First-principles data

| Formula | Space group | System | Method | Computed bandgap [eV] |
|---|---|---|---|---|
| RuIrO4 | P-421m | (110) in-plane biaxial strain of +3% | r²SCAN+rVV10 | 0.0 |